Computed values

Compound & Symmetry & Case & Method & Result \\
\hline
tetragonal Cu$_2$CdSiSe$_4$ & #82 & - & DFT (PBEsol) & mean atomic volume 22.1 Å³/atom \\
La2Mn2O7 & Fd-3m & on the lattice of Y2Mn2O7 & HSE03 & total magnetic moment per atom 0.55 μB per atom \\